DFT results

Compound & Symmetry & System & Method & Result \\
\hline
Cs2SmYS4 & Pmma, No. 51 & - & r2SCAN & formation energy -2.14 eV/atom \\
SrLa4NiS4 & Cmcm, No. 63 & (010) surface, no spin & r2SCAN & γ_surf 0.44 J/m² \\